Simulation summary

Ca₂Mo₃O₈ (space group P1̄), (011̄) face by r²SCAN+U+rVV10 => specific surface energy 1.07 J/m^2
spinel CdS₄Y₂, (100) face by r2SCAN => specific surface energy 0.67 J/m^2
TiP-type ZrAs (space group P63/mmc), (10-10) surface by r2SCAN => specific surface energy 1.17 J/m^2
P₂Zr (space group I4/mcm), (110) face by r2SCAN => specific surface energy 1.39 J/m^2
LiO₆WYYb (space group P2₁), (101̄) face by r2SCAN => specific surface energy 1.01 J/m^2
Ni9As8 (space group Fm-3m), (111) surface, no spin by PBEsol => specific surface energy 1.09 J/m^2
Hf₂O₆Ti (space group C2/c), (301) face by r²SCAN+U => specific surface energy 1.31 J/m^2
ordered Cd₀.₅Zn₀.₅O (space group Pmc2₁), (010) face by r2SCAN => specific surface energy 0.96 J/m^2